First-principles data

formula; theory; d(Ni–N) in the adsorbate [Å]
Ni(CH3N(CH2)CH2CH2N(CH3)CH3) adsorbate on NiAl(100) with Al termination; rev-vdW-DF2; 2.04